{"formula": "tetragonal FeLiAs", "sg": "P4/nmm", "case": "double counting: fixed, kelvin: 600", "xc": "PBEsol+DMFT at 600 K with a fixed double counting", "percentage of magnetic-ion-derived states at the poorer edge of the DMFT gap Eg, reported as 0 if Eg is zero or set by a wide band [%]": 0.0}
{"formula": "monoclinic ZrMg₂Cl₂F₆", "sg": "C2/m", "xc": "r2SCAN", "calculated energy band gap [eV]": 4.73}
{"formula": "BaPt3ZnAl4", "sg": "Cmcm", "xc": "PBEsol", "net magnetization [μ_B/atom]": 0.00}
{"formula": "orthorhombic SbF₃", "sg": "Ama2", "xc": "r2SCAN+D3", "crystal density [g cm⁻³]": 4.67, "formation energy with respect to competing phases [meV atom⁻¹]": -80, "experiment": "density 4.38 g/cm³ (orthorhombic, 298 K)"}
{"formula": "rhombohedral TaRbF₆", "sg": "R3̄", "xc": "r2SCAN+rVV10", "crystal density [g cm⁻³]": 5.13, "formation energy with respect to competing phases [meV atom⁻¹]": -60, "cohesive energy [eV/atom]": 5.36}
{"formula": "monoclinic Ga₂Sr₃As₄", "sg": "C2/c", "xc": "r2SCAN+rVV10", "volume [A^3/atom]": 26.7}
{"formula": "tetragonal Cr₂BeO₇", "sg": "I4̄", "xc": "r2SCAN+U", "net magnetization [μ_B/atom]": 0.00}
{"formula": "tetragonal Co₂Y₃B₂N₃", "sg": "I4/mmm", "xc": "r2SCAN", "highest magnetic moment on any atom [μB]": 0.11, "μ_0M_s [T]": 0.01, "magnitude of the spin polarization at the Fermi level [%]": 21, "E(lowest non-FM order) − E(FM) [meV per magnetic atom]": 1}
{"formula": "monoclinic MnCa₄O₅", "sg": "C2/m", "xc": "r2SCAN+U", "highest magnetic moment on any atom [μB]": 4.34, "μ_0M_s [T]": 0.00, "E(lowest non-FM order) − E(FM) [meV per magnetic atom]": -3}
{"formula": "monoclinic CrFeO₃", "sg": "C2/m", "xc": "r2SCAN+U", "formation energy [eV/atom]": -2.00}
{"formula": "triclinic Pb₇Te₆I₂", "sg": "P1", "xc": "PBEsol", "net magnetization [μ_B/atom]": 0.00}
{"formula": "monoclinic NiTeS", "sg": "C2/m", "xc": "r2SCAN", "formation energy [eV/atom]": -0.27}
{"formula": "tetragonal YSb₂O₄Cl", "sg": "P4/mmm", "xc": "r2SCAN", "volume [A^3/atom]": 15.6}
{"formula": "tetragonal IrLi₂Sb", "sg": "P4/nmm", "xc": "r2SCAN", "crystal density [g cm⁻³]": 8.71, "cohesive energy [eV/atom]": 3.60, "electronic DOS g(EF) [per eV per atom]": 0.36}
{"formula": "La2VReO6", "sg": "P21/c", "xc": "r2SCAN", "formation energy with respect to competing phases [meV atom⁻¹]": 169}
{"formula": "monoclinic VCrLa₂O₆", "sg": "C2/m", "xc": "r2SCAN+U", "volume [A^3/atom]": 12.0}